Pt$_2$HfSi in #63
functional: r2SCAN meta-GGA
real part ε$_1$ of the complex permittivity for 633 nm light: 17
ε″(633 nm): 17

Au$_2$GaAl$_6$ in #71
functional: r2SCAN meta-GGA
real part ε$_1$ of the complex permittivity for 633 nm light: 13
ε″(633 nm): 9.7

LaRh$_2$Al$_2$ in #139
functional: r2SCAN meta-GGA
real part ε$_1$ of the complex permittivity for 633 nm light: -1.0
ε″(633 nm): 17

CuAl2 in I4/mmm
functional: r2SCAN meta-GGA
real part ε$_1$ of the complex permittivity for 633 nm light: -23
ε″(633 nm): 13